Computed values

LaGa₃Al(100) slab (space group I4mm, no. 107), 6.7 Å thick film
functional: DFT (LDA)
computed band gap: 0.00 eV